Calculated properties

In experiments on MnCo2Si (Fm-3m), the ordered moment is 3.57 μB (Heusler, for Mn). DFT-PBE gives Heusler MnCo₂Si (Fm3̄m) an electronic DOS in a window of about ±0.2 eV centered on the Fermi energy of 0.296 states/eV per atom, a Fermi-surface average of vF of 5.251 10⁵ m/s, a spin polarization near EF of 99.72 % and a largest single-site spin moment (m_max) of 3.006 μB.

DFT-PBE gives tellurium at the iodine position (3-fold site) in YPd₃N₂I₂ (Cc) (sublattice concentration 1/8) an a-axis lattice constant of 10.96 angstrom, a unit-cell edge length b of 11.60 angstrom, a c-axis length of 5.957 angstrom, a mean distance between the dopant and its 2 nearest neighbours of 2.652 angstrom and a relative change in volume per atom of -0.341 %.